DFT results

## In2AsSb in F-43m
MS1 results
remark: doubtful: it includes the strain energy of another functional's geometry
energy relative to the R3m order: 0.109 meV/atom

## SrLaAsSe in P2/m
PET-MAD-S 1.6+D3(BJ) (machine-learned potential) results
energy relative to the R3m order: 21.43 meV/atom

## Mg3HgTeSe3 in Ima2
mBEEF results
energy relative to the R3m order: 3.483 meV/atom

## Ag3NbSeTe3 in R3m, Cm order with 50% unlike pairs
MACE-MPA-0 (machine-learned potential) results
energy relative to the R3m order: 0.000 meV/atom